Simulation summary

According to DFT (PBEsol), the (110) face of L21 Co₂MnGe (d_slab = 6.0 Å) has an average nearest-neighbor distance of 2.385 Å, a film thickness (nucleus to nucleus) of 4.145 Å and a shortest interatomic distance d_min of 2.306 Å. According to DFT (PBE), the (101̄0) face of AgCo in R3̄m (d_slab = 6.3 Å) has a work function of 4.5 eV.